DFT results

We ran DFT-PBE on pseudobrookite-type MgTi<sub>2</sub>O<sub>5</sub>(001) surface (10.1-Å-thick slab) and found that its mean NN distance is 1.853 Å, its slab thickness d between the centres of the outermost atoms is 9.071 Å and its shortest nearest-neighbor distance is 1.688 Å.
We ran DFT-PBEsol on tetragonal ZrO<sub>2</sub>(100) surface (9.0-Å-thick slab) and found that its mean NN distance is 2.056 Å, its slab thickness d between the centres of the outermost atoms is 7.307 Å and its shortest nearest-neighbor distance is 2.015 Å.